First-principles data

crystal  symmetry  theory  result
Ge4S6Si  Cc  r²SCAN+rVV10  Ge 4s PDOS per atom integrated over occupied states 1.8; DOS-weighted average of E − E_VBM over occupied Ge 4s states -6.48 eV; Ge 4p PDOS per atom integrated over occupied states 1.9; Si 3p PDOS per atom integrated over occupied states 2.2; S 3p PDOS per atom integrated over occupied states 4.5; DOS-weighted average of E − E_VBM over occupied S 3p states -3.11 eV
skutterudite As3Co  -  r²SCAN  Co 3d PDOS per atom integrated over occupied states 7.9; DOS-weighted average of E − E_VBM over occupied Co 3d states -2.55 eV; As 4s PDOS per atom integrated over occupied states 1.7; DOS-weighted average of E − E_VBM over occupied As 4s states -11.58 eV; As 4p PDOS per atom integrated over occupied states 3.4; DOS-weighted average of E − E_VBM over occupied As 4p states -4.16 eV
NS2Sc3  P-3m1  r²SCAN  Sc 3d PDOS per atom integrated over occupied states 1.7; band center ε_3d − E_F of occupied Sc states -3.53 eV; N 2p PDOS per atom integrated over occupied states 4.3; band center ε_2p − E_F of occupied N states -4.20 eV; S 3p PDOS per atom integrated over occupied states 4.8; band center ε_3p − E_F of occupied S states -5.49 eV
Mg2GaCrN4  Pmn21  r²SCAN  Ga 4s PDOS per atom integrated over occupied states 0.8; DOS-weighted average of E − E_VBM over occupied Ga 4s states -9.33 eV; Ga 4p PDOS per atom integrated over occupied states 1.0; DOS-weighted average of E − E_VBM over occupied Ga 4p states -4.65 eV; Cr 3d PDOS per atom integrated over occupied states 4.2; DOS-weighted average of E − E_VBM over occupied Cr 3d states -4.05 eV
Bi2TeY3  P-3m1  r²SCAN+rVV10  Y 4d PDOS per atom integrated over occupied states 2.0; Bi 6s PDOS per atom integrated over occupied states 1.6; band center ε_6s − E_F of occupied Bi states -11.41 eV; Bi 6p PDOS per atom integrated over occupied states 3.9; band center ε_6p − E_F of occupied Bi states -2.86 eV; Te 5s PDOS per atom integrated over occupied states 1.6
ScTa4S8  P63/mmc  r²SCAN  Sc 3d PDOS per atom integrated over occupied states 1.6; Ta 5d PDOS per atom integrated over occupied states 4.0; S 3p PDOS per atom integrated over occupied states 4.5; band center ε_3p − E_F of occupied S states -3.99 eV
AgSn3Sr2  Cm  r²SCAN  Ag 4d PDOS per atom integrated over occupied states 9.8; band center ε_4d − E_F of occupied Ag states -5.11 eV; Sn 5s PDOS per atom integrated over occupied states 1.6; band center ε_5s − E_F of occupied Sn states -7.46 eV; Sn 5p PDOS per atom integrated over occupied states 3.2; band center ε_5p − E_F of occupied Sn states -2.60 eV
Y2Pt4Zn3  Cmce  r²SCAN  Y 4d PDOS per atom integrated over occupied states 2.1; band center ε_4d − E_F of occupied Y states -3.14 eV; Pt 5d PDOS per atom integrated over occupied states 9.2; band center ε_5d − E_F of occupied Pt states -3.43 eV; Zn 3d PDOS per atom integrated over occupied states 10; band center ε_3d − E_F of occupied Zn states -7.41 eV
NiCuSn2  Pmma  r²SCAN  Ni 3d PDOS per atom integrated over occupied states 9.0; band center ε_3d − E_F of occupied Ni states -2.10 eV; Cu 3d PDOS per atom integrated over occupied states 9.7; band center ε_3d − E_F of occupied Cu states -3.24 eV; Sn 5s PDOS per atom integrated over occupied states 1.6; band center ε_5s − E_F of occupied Sn states -7.22 eV
As4La2Pt3Rh  P-4m2  r²SCAN  La 5d PDOS per atom integrated over occupied states 2.1; band center ε_5d − E_F of occupied La states -3.00 eV; La 4f PDOS per atom integrated over occupied states 0.2; band center ε_4f − E_F of occupied La states -2.02 eV; Rh 4d PDOS per atom integrated over occupied states 8.3; band center ε_4d − E_F of occupied Rh states -2.30 eV
Ba2CaPt4Sb3  P-4m2  r²SCAN+rVV10  Ba 5p PDOS per atom integrated over occupied states 6.0; band center ε_5p − E_F of occupied Ba states -13.62 eV; Pt 5d PDOS per atom integrated over occupied states 9.3; band center ε_5d − E_F of occupied Pt states -3.31 eV; Sb 5s PDOS per atom integrated over occupied states 1.7; band center ε_5s − E_F of occupied Sb states -10.00 eV
BeFeGe2O6  C2/c  r²SCAN+U  Fe 3d PDOS per atom integrated over occupied states 6.2; DOS-weighted average of E − E_VBM over occupied Fe 3d states -3.26 eV; Ge 4s PDOS per atom integrated over occupied states 0.5; DOS-weighted average of E − E_VBM over occupied Ge 4s states -9.18 eV; Ge 4p PDOS per atom integrated over occupied states 1.0; DOS-weighted average of E − E_VBM over occupied Ge 4p states -5.96 eV
C16H12AgClN2O4S  P-1  r²SCAN+rVV10  Ag 4d PDOS per atom integrated over occupied states 9.8; DOS-weighted average of E − E_VBM over occupied Ag 4d states -1.71 eV; C 2p PDOS per atom integrated over occupied states 2.8; DOS-weighted average of E − E_VBM over occupied C 2p states -4.84 eV; O 2p PDOS per atom integrated over occupied states 4.7; DOS-weighted average of E − E_VBM over occupied O 2p states -3.35 eV
Au2Ca  P6/mmm  r²SCAN  Au 5d PDOS per atom integrated over occupied states 9.8; band center ε_5d − E_F of occupied Au states -4.48 eV
RhBi2  P21/c  r²SCAN  Rh 4d PDOS per atom integrated over occupied states 8.4; band center ε_4d − E_F of occupied Rh states -2.56 eV; Bi 6s PDOS per atom integrated over occupied states 1.8; band center ε_6s − E_F of occupied Bi states -11.06 eV; Bi 6p PDOS per atom integrated over occupied states 3.1; band center ε_6p − E_F of occupied Bi states -2.98 eV
MoS2Se4Te2W3  P3m1  r²SCAN+rVV10  W 5d PDOS per atom integrated over occupied states 5.1; band center ε_5d − E_F of occupied W states -3.10 eV; Mo 4d PDOS per atom integrated over occupied states 5.1; band center ε_4d − E_F of occupied Mo states -4.01 eV; Te 5s PDOS per atom integrated over occupied states 1.8; band center ε_5s − E_F of occupied Te states -11.45 eV